Calculated properties

compound & space group & case & functional & result & measured \\
\hline
In2Ge2O7 & Fd-3m & - & r2SCAN0 & theoretical band gap 3.82 eV & In2Ge2O7 (C2/m): band gap = 4.43 eV \\
AlB2-type VB2 & - & (11-20) facet, d_slab = 9.0 Å & r²SCAN & work function 5.21 eV & VB2 (P6/mmm): work function = 3.88 eV (probably effective work function, type uncertain, thermionic emission) \\
Hf3ZrO8 (hafnium zirconium oxide) & Pmm2 & - & r²SCAN & theoretical widest gap near the Fermi level 5.020 eV; theoretical gap between filled and empty levels 5.020 eV & - \\
MnP-type WP & Pnma & (100) surface, 8.5 Å film & GGA-PBE & density of states within about 0.2 eV of the Fermi level 0.563 states/eV per atom & - \\